{"formula": "TaNiAl2 intermetallic", "case": "(110)-cut slab, ≈8-Å-thick layer with the outermost Al substituted by Ge, indices in the ordered crystal's lattice basis", "xc": "HSE06 hybrid DFT", "remark": "doubtful", "work function [eV]": 4.2}
{"formula": "WMoS2Se2", "sg": "Pmc21", "case": "sheet, 2 layers", "xc": "r2SCAN+rVV10", "CBM depth below vacuum [eV]": 4.1}
{"formula": "MgSc5Se6", "sg": "C2/m", "case": "neutral Se interstitial, 36-atom cell, from the pure elements", "xc": "optPBE-vdW", "remark": "doubtful: it includes the strain energy of another functional's geometry", "defect formation enthalpy ΔH_f [eV]": 2.5}
{"formula": "Ta10Ge7 (tantalum germanide)", "sg": "P-31m, #162", "xc": "PET-MAD-S 1.6 (machine-learned potential)", "lowest zone-center optical phonon frequency (negative if imaginary) [cm-1]": 71.62}
{"formula": "Li2CaY3S6 (lithium calcium yttrium sulfide)", "sg": "C2/m, #12", "xc": "DFT (PBEsol)", "mean density of states in a window of roughly ±0.4 eV centred on E_F [states/eV per atom]": 0.216, "isotropic shear modulus μ (Hill approximation) [GPa]": 40.21, "Hill-averaged Young's modulus [GPa]": 99.07, "maximum phonon frequency at Γ (simulation cell) [cm-1]": 301.5, "energy relative to the composition-weighted average of CaYS2 and LiYS2 in their R-3m forms [meV per atom]": -4.088, "Poisson's ratio (Hill)": 0.232}
{"formula": "Li2AuSn2", "sg": "I41/amd", "case": "(001) surface, 4.9 Å film", "xc": "r2SCAN meta-GGA", "work function [eV]": 3.4}
{"formula": "PtPdTe3Se", "sg": "P3m1, #156", "case": "two-dimensional crystal, N = 2 layers", "xc": "r2SCAN+D3(BJ)", "remark": "doubtful", "work function [eV]": 5.4}
{"formula": "ScCr2Te4 (scandium chromium telluride)", "sg": "C2/m, #12", "case": "(001) surface plane, d_slab = 12.2 Å", "xc": "TASK", "mean density of states in a window of roughly ±0.2 eV centred on E_F [states/eV per atom]": 0.383, "spin polarisation in the vicinity of the Fermi level [%]": 73.16, "largest atomic spin magnetic moment [Bohr magnetons]": 3.993}
{"formula": "VNCl4", "sg": "P-1, #2", "xc": "r2SCAN+rVV10", "theoretical largest energy gap near the Fermi level [eV]": 1.445, "theoretical E_gap (HOMO-LUMO) [eV]": 1.445}
{"formula": "HgZn3SSe3", "sg": "Cm", "case": "(010) surface, 8.0 Å film", "xc": "EV93", "CBM depth below vacuum [eV]": 3.6}
{"formula": "TiCoAs", "sg": "Pnma", "case": "(010) surface, 3.7 Å film", "xc": "DFT-LDA", "work function [eV]": 4.4}
{"formula": "TiPdZnAl intermetallic", "sg": "F-43m, #216", "xc": "DFT (PBEsol)", "incompressibility [GPa]": 146}
{"formula": "Sc4Si3Ge", "sg": "Cm, #8", "xc": "rMS-RPBEl", "mean density of states in a window of roughly ±0.4 eV centred on E_F [states/eV per atom]": 0.497}
{"formula": "Sr3Ga2Al2", "sg": "C2/m", "case": "Zn substituting for Al, 1 in 8", "xc": "HSE06 hybrid DFT", "mean density of states in a window of roughly ±0.4 eV centred on E_F [states/eV per atom]": 0.495}
{"formula": "Ni5Al intermetallic", "sg": "P-62m, #189", "xc": "EAM (force field)", "C44 [GPa]": 56.62, "Poisson's ratio (Hill)": 0.326, "aggregate compressional wave velocity V_P [km s⁻¹]": 5.591, "polycrystalline transverse sound velocity [km s⁻¹]": 2.840, "Debye characteristic temperature from elastic data [K]": 426.9}
{"formula": "HgAl2Ga2Sb4Te", "sg": "Pm, #6", "xc": "DFT (PBEsol)", "energy relative to the composition-weighted average of HgGa4Sb4Te and HgAl4Sb4Te in their R3m forms [meV per atom]": 3.475}